Computed values

zincblende AsGa [No. 216], palladium substituting for gallium, charge -1 by HSE06 (partly with r2SCAN force constants) + T-matrix (remark: not checked against measurements; the defect's scattering is probably a little low; a weak resonance can come from the cell's size; rough, as its electronic state depends on the k-points; rough, as an atom is too loosely held to be harmonic; the force constants are rough) => frequency of resonant phonon scattering 0.74 THz
wurtzite AlN [P63mc], interstitial O, charge +1, 1 unpaired electron by HSE06 (partly with r2SCAN force constants) + T-matrix (remark: not checked against measurements; the defect's scattering is probably a little low; a weak resonance can come from the cell's size; leaves out scattering by the defect's spin or reorientation) => frequency of resonant phonon scattering 5.7 THz
4H-CSi [No. 186], erbium substituting for silicon, 4H polytype, quasi-cubic (k) Si site, charge -1 by PBEsol (partly with r2SCAN force constants) + T-matrix (remark: not checked against measurements; the defect's scattering is probably a little low; a weak resonance can come from the cell's size; from a small supercell, whose images affect the defect strongly) => frequency of resonant phonon scattering 2.9 THz
diamond cubic Si [No. 227], interstitial iron atom, charge +1, 3 unpaired electrons by HSE06 (partly with r2SCAN force constants) + T-matrix (remark: not checked against measurements; leaves out scattering by the defect's spin or reorientation; rough, as its electronic state depends on the k-points) => frequency of resonant phonon scattering 2.5 THz